At the PBEsol level, HfV2WO10 (space group P4, no. 75) (under 2.5 GPa) shows a strong-absorption onset (α = 10 μm⁻¹) of 3.126 eV, a spectral reflectance at 589 nm of 20.62 %, a 589 nm refractive index of 2.655, an absorption index k at 589 nm of 0.138, a 193 nm refractive index of 1.751 and an absorption index k at 193 nm of 1.210. At the r²SCAN+rVV10 level, carbon dioxide (space group R-3m, no. 166) (under 1.5 GPa) shows a strong-absorption onset (α = 10 μm⁻¹) of 8.318 eV, a spectral reflectance at 589 nm of 5.583 %, a 589 nm refractive index of 1.619, an absorption index k at 589 nm of 0.000, a 193 nm refractive index of 1.873 and an absorption index k at 193 nm of 0.000. Experimentally, CO2 (solid, Pa-3) at ambient pressure has a refractive index of 1.41 (at 589 nm). According to HSE06, chromium disilicide (space group Fddd, no. 70) has a strong-absorption onset (α = 10 μm⁻¹) of 1.433 eV, a spectral reflectance at 589 nm of 41.63 %, a 589 nm refractive index of 4.455, an absorption index k at 589 nm of 0.880, a 193 nm refractive index of 3.247 and an absorption index k at 193 nm of 3.524. Measurements on CrSi2 (P6222) find a refractive index of 0.314 (at 112.7 nm, polycrystalline film, synchrotron ellipsometry). According to r2SCAN, Li2LaYS4 (space group I-4m2, no. 119) has a strong-absorption onset (α = 10 μm⁻¹) of 3.298 eV, a spectral reflectance at 589 nm of 19.06 %, a 589 nm refractive index of 2.550, an absorption index k at 589 nm of 0.000, a 193 nm refractive index of 2.266 and an absorption index k at 193 nm of 1.315. At the HLE16 level, Li9NS3 (space group Pm-3m, no. 221) shows a strong-absorption onset (α = 10 μm⁻¹) of 4.951 eV, a spectral reflectance at 589 nm of 10.98 %, a 589 nm refractive index of 1.991, an absorption index k at 589 nm of 0.000, a 193 nm refractive index of 3.127 and an absorption index k at 193 nm of 0.902. According to HSE06, K3SF (space group Pm-3m, no. 221) has a strong-absorption onset (α = 10 μm⁻¹) of 4.375 eV, a spectral reflectance at 589 nm of 7.953 %, a 589 nm refractive index of 1.786, an absorption index k at 589 nm of 0.000, a 193 nm refractive index of 2.130 and an absorption index k at 193 nm of 1.203. According to GW (G0W0 from r²SCAN), SrGe3Te4 (space group Pm, no. 6) (at the lattice parameters of BaGe3Te4) has a strong-absorption onset (α = 10 μm⁻¹) of 1.531 eV, a spectral reflectance at 589 nm of 43.13 %, a 589 nm refractive index of 4.377, an absorption index k at 589 nm of 1.369, a 193 nm refractive index of 1.137 and an absorption index k at 193 nm of 2.060. According to SCAN, Na2HI (space group P4/mmm) has a strong-absorption onset (α = 10 μm⁻¹) of 4.003 eV, a spectral reflectance at 589 nm of 8.943 %, a 589 nm refractive index of 1.853, an absorption index k at 589 nm of 0.000, a 193 nm refractive index of 1.833 and an absorption index k at 193 nm of 0.678. According to PBEsol, ordered Sc0.625Ga0.375N (space group C222, no. 21) has a strong-absorption onset (α = 10 μm⁻¹) of 2.301 eV, a spectral reflectance at 589 nm of 34.40 %, a 589 nm refractive index of 3.823, an absorption index k at 589 nm of 0.224, a 193 nm refractive index of 2.583 and an absorption index k at 193 nm of 1.966. According to HLE17, InAl5P2As4 (space group P3m1, no. 156) has a strong-absorption onset (α = 10 μm⁻¹) of 2.876 eV, a spectral reflectance at 589 nm of 25.74 %, a 589 nm refractive index of 3.057, an absorption index k at 589 nm of 0.088, a 193 nm refractive index of 1.843 and an absorption index k at 193 nm of 2.608. According to HLE17, TlYbF3 (space group Pm-3m, no. 221) has a strong-absorption onset (α = 10 μm⁻¹) of 5.998 eV, a spectral reflectance at 589 nm of 5.825 %, a 589 nm refractive index of 1.636, an absorption index k at 589 nm of 0.000, a 193 nm refractive index of 2.194 and an absorption index k at 193 nm of 0.339. According to HSE06, aluminum monoselenide (space group Pnnm, no. 58) has a strong-absorption onset (α = 10 μm⁻¹) of 3.133 eV, a spectral reflectance at 589 nm of 22.90 %, a 589 nm refractive index of 2.835, an absorption index k at 589 nm of 0.000, a 193 nm refractive index of 2.116 and an absorption index k at 193 nm of 2.452. According to HSE06, AgAlGeS4 (space group I-4, no. 82) has a strong-absorption onset (α = 10 μm⁻¹) of 4.006 eV, a spectral reflectance at 589 nm of 16.36 %, a 589 nm refractive index of 2.359, an absorption index k at 589 nm of 0.000, a 193 nm refractive index of 2.917 and an absorption index k at 193 nm of 1.408. At the HSE06 level, Ag2CdSnTe4 (space group I-42m, no. 121) (under uniaxial strain of -2% in the [001] direction) shows a strong-absorption onset (α = 10 μm⁻¹) of 1.484 eV, a spectral reflectance at 589 nm of 27.07 %, a 589 nm refractive index of 2.788, an absorption index k at 589 nm of 0.970, a 193 nm refractive index of 1.665 and an absorption index k at 193 nm of 2.044. At the r2SCAN level, Ag2CaSiS4 (space group Pmn21) (+1.5% biaxial strain in the (001) plane) shows a strong-absorption onset (α = 10 μm⁻¹) of 3.487 eV, a spectral reflectance at 589 nm of 18.38 %, a 589 nm refractive index of 2.501, an absorption index k at 589 nm of 0.000, a 193 nm refractive index of 2.066 and an absorption index k at 193 nm of 1.377. At the HSE06 level, Cd2LuSbO6 (space group C2/m) shows a strong-absorption onset (α = 10 μm⁻¹) of 4.547 eV, a spectral reflectance at 589 nm of 11.31 %, a 589 nm refractive index of 2.014, an absorption index k at 589 nm of 0.000, a 193 nm refractive index of 2.234 and an absorption index k at 193 nm of 0.480.